Computed values

formula	system	theory	remark	result
an O vacancy in amorphous In-Ga-Zn oxide (In:Ga:Zn = 5:1:3)	mean over O sites bonded to 1 Ga + 2 Zn	r²SCAN	a learned potential made the glass; not checked against measurements	energy relative to the average O site (charge +2) 0.45 eV
gas-phase reaction Si(nPr)Cl3 + NH3 → Si(nPr)Cl2(NH2) + HCl	-	CCSD(T)//PBE0-D3(BJ)	not checked against measurements; the barrier from the reactants' complex may be much higher	activation enthalpy at 298 K (one step, from separated reactants) 58.3 kJ/mol
uncovered (0001) face of ruthenium	C atom (bonded to H, 2 C and Ru; one of 3 alike) of intact adsorbed (2,4-dimethylpentadienyl)(ethylcyclopentadienyl)ruthenium, adsorbed at an areal density of 0.99/nm²	r²SCAN ΔSCF on r²SCAN+rVV10 geometries	not checked against measurements; partly dissociated, with a bond stretched by over 18%	core-level C 1s binding-energy shift (relative to C bonded to H, 2 C and Ru in gaseous Ru(EtCp)(dmpd), 1.43, 1.43 and 2.18 Å from its heavy neighbours, after adding the adsorbate-free surface's work function) -0.32 eV; initial-state part of the C 1s shift (relative to C bonded to H, 2 C and Ru in gaseous Ru(EtCp)(dmpd), 1.43, 1.43 and 2.18 Å from its heavy neighbours, after adding the adsorbate-free surface's work function) 1.72 eV; final-state (screening) part of the C 1s shift (relative to C bonded to H, 2 C and Ru in gaseous Ru(EtCp)(dmpd), 1.43, 1.43 and 2.18 Å from its heavy neighbours, after adding the adsorbate-free surface's work function) -2.04 eV
amorphous oxide of In and Zn in the atomic ratio 1:1	In atom (bonded to 6 O; 3.29 Å from the defect) at an O vacancy holding one H (charge +1; as H on metal; the missing O was bonded to 1 In and 3 Zn; nearest metals Zn at 1.7 Å, In at 2.2 Å, Zn at 2.4 Å, Zn at 2.5 Å and In at 3.3 Å)	r²SCAN	such values missed their lab check, which had only other elements; a learned potential made the glass	quadrupole coupling C_Q of ¹¹⁵In 210 MHz; field-gradient asymmetry η 0.89
slab model of the orthorhombic Pca21 ZrO2 (111) surface (free-standing, 3 cation layers)	polar axis along c, bare slab, optimized in-plane lattice constants, areas and face labels from the as-cut cell and its polarization	PBEsol on r²SCAN+rVV10 geometries	not checked against measurements	energy of the crystal that it was cut from relative to the bulk monoclinic (P21/c) phase 52.3 meV per cation
layered hexagonal (held flat) ZnO with Ca on 33.3% of the cation sites	stress-free, one quasi-random Zn32Ca16O48 cell	GGA-PBEsol	not checked against measurements	lattice constant a 3.579 Å; lattice constant c 4.601 Å
the reaction CH2C(CH)O* → CH2CO* + CH* on Ni(111)	-	rev-vdW-DF2	not checked against measurements	reaction energy (each species adsorbed separately) -0.19 eV
hydrogenated amorphous silicon carbonitride (a-SiCN:H, 39 at.% H, Si36N22C28H54 cell)	reaction Si-CH3 + H2 → Si-H + CH4 of one molecule with one Si-CH3 bond, a single typical 1.87 Å bond between the attacked Si (bound to 2 N, 2 C) and the leaving C (bound to 3 H, 1 Si, angles to the bond 107°, 111°, 115°)	rev-vdW-DF2 on r²SCAN+rVV10 geometries	the same calculation in r2SCAN+rVV10 missed its lab check on reaction energies; the glass is a bond-switching model	reaction energy (from the free gas and the empty glass, with the by-product removed to the gas, negative if favourable) -0.17 eV